First-principles data

With r²SCAN+U, we obtain for La₄NiFe₃O₁₂ (space group #2) an elastic constant (C45) of -1.7 GPa, an elastic constant (C46) of 0.2 GPa and an elastic constant (C56) of 0.7 GPa.
Calculations on V₅Se₄ (space group #12) with r2SCAN meta-GGA yield an elastic constant (C46) of 3.6 GPa.
Calculations on La5Sn (space group Cmmm) with r2SCAN meta-GGA yield a mean Bader basin volume (La) of 32.7 Å³ and a mean Bader basin volume (Sn) of 41.1 Å³.
With HSE06 hybrid DFT, we obtain for TaNbO4 (space group I41md) a calculated band gap of 1.09 eV.
Calculations on CuAsO4 (space group I-4) with HSE06 hybrid DFT yield a calculated least direct gap of 2.60 eV and a calculated band gap with spin-orbit coupling of 2.37 eV.
With r2SCAN meta-GGA, we obtain for Gd₃YV₄O₁₆ (space group #21) an energy above hull of 1 meV/atom, a cohesive energy of 6.61 eV/atom and a density of 5.18 g/cm³.
With r²SCAN+rVV10, we obtain for C₄H₁₂Cl₂CuN₂₀ (space group #104) a mean Bader charge (Cu) of 1.17 e, a mean Bader charge (C) of 1.69 e, a mean Bader charge (N) of -0.62 e, a mean Bader charge (H) of 0.50 e and a mean Bader charge (Cl) of -0.75 e.
With r²SCAN+rVV10, we obtain for La3PtSe2 (space group Immm) an absorption of a small sphere in water (400 to 700 nm) of 10 μm²/μm³ and an absorption of a small sphere in water (700 to 1350 nm) of 13 μm²/μm³.
With r²SCAN+rVV10, we obtain for Cs3In2Sb3 (space group Cmcm) a mean Bader basin volume (Cs) of 39.8 Å³, a mean Bader basin volume (In) of 27.9 Å³ and a mean Bader basin volume (Sb) of 45.9 Å³.
With r²SCAN+rVV10 shifted to the HSE06 gap, we obtain for CaZnPBr (space group R-3m) a calculated onset above band gap of 0.80 eV, an onset of direct absorption at 10 per μm of 3.48 eV, a direct absorption at 589 nm of 0.00 per μm and an efficiency of an ideal solar cell 0.5 μm thick by direct absorption of 4.1 %.
Calculations on CaRhIr₂Ga₄ (space group #166) with r2SCAN meta-GGA yield a reflectance (450 nm) of 45 %, a reflectance (550 nm) of 56 %, a reflectance (633 nm) of 53 % and a reflectance (650 nm) of 53 %.
Calculations on TlVI₄ (space group #2) with r²SCAN+U+rVV10 yield a nearest neighbours (V–I) of 2.76 Å and a nearest neighbours (Tl–I) of 3.40 Å.
Calculations on Zr₆MoAg (space group #139) with r2SCAN meta-GGA yield a resistivity times mean free path along worst axis of 16.1 ×10⁻¹⁶ Ω m².
With r2SCAN meta-GGA, we obtain for Ti6FeSn2 (space group P-62m) an electrons per atom (filled shells, Sn 5p) of 3.2 and a band centre from the Fermi level (filled shells, Sn 5p) of -3.01 eV.
Calculations on Ca2SiO4 (space group C2/c) with r2SCAN meta-GGA yield an electrons per atom (filled shells, Si 3p) of 0.9, a band centre from the valence band top (filled shells, Si 3p) of -3.79 eV, an electrons per atom (filled shells, O 2p) of 5.3 and a band centre from the valence band top (filled shells, O 2p) of -2.26 eV.
With r2SCAN meta-GGA, we obtain for ZnTeO3 (space group P21/c) an electron mass (at 19° from a) of 0.53 m_e, an electron mass (at 19° from the normal to the ab plane) of 0.70 m_e and an electron mass (along b) of 1.1 m_e.